First-principles data

- (1 1 0) TiTaSi$_4$ surface (space group F222, #22), 6.2-Å-thick slab: DFT (r2SCAN) electronic density of states near the Fermi level (within about 0.2 eV) 0.574 states/eV per atom
- ordered Si$_{0.75}$Ge$_{0.25}$ (space group Imm2, #44), carbon incorporated on the germanium sublattice, sublattice concentration 1/8: revPBE (remark: doubtful: it includes the strain energy of another functional's geometry) energy of substitution 1.77 eV
- Pt2Si (space group P-62m): DFT (r2SCAN) electronic density of states near the Fermi level (within about 0.2 eV) 0.199 states/eV per atom
- ordered Sn$_{0.5}$Ge$_{0.5}$O$_2$ (space group Cmmm, #65), hafnium incorporated on the germanium sublattice, sublattice concentration 1/4: GLLB-SC theoretical widest DOS gap near the Fermi level E$_F$ 3.353 eV, theoretical HOMO-LUMO energy gap ΔE$_{HL}$ 3.353 eV
- ZnPS$_3$ (space group C2/m, #12), two-dimensional structure, 2-layer: PBE+D3(BJ) cleavage energy E$_{cl}$ 0.33 J/m^2
- Hf$_4$Se$_3$STe$_4$, two-dimensional structure: DFT (PBEsol) (remark: doubtful) WF 4.84 eV
- Ga$_3$Se$_2$S (space group Cm, #8): PBE+D3(BJ) volume per atom 23.6 Å³/atom
- InAl$_5$Sb$_6$ (space group C222, #21), neutral native aluminum interstitial, 24-atom supercell, referenced to the pure elements: PBE+D3(BJ) (remark: doubtful: it includes the strain energy of another functional's geometry) ΔE$_f$ 2.20 eV